Computed values

With B3LYP-D4/C-PCM with 12 explicit outer waters, we obtain for the neutral complex [WO(C6H6O7)(OH)(H2O)] in water (octahedral, doublet, ligand bound by 1 alcohol OH and 2 carboxyl O, protonated at carboxyl O and coordinated alcohol O; ligand, in any protonation state: citrate) a count of accepted hydrogen bonds from outer-sphere water of 4.
Calculations on a gain peak (mostly the O-H stretch of hydrogen-bonded OH bonded to Si; the higher in wavenumber of 2 such) in the infrared difference spectrum (after less before, reacting groups only, field normal to the surface, 20 cm-1 line width) of the step O-H* + SiMe3(OEt) → O-SiMe2(OEt)* + CH4 on a-SiO2 surface at a coverage of 4.1 OH/nm² (1.5 nm² surface cell) with r2SCAN+rVV10 (remark: such values missed their lab check in r2SCAN+rVV10; one small patch, and a learned potential made the glass; the product may have lower forms) yield an ω_harm of 3483 cm⁻¹.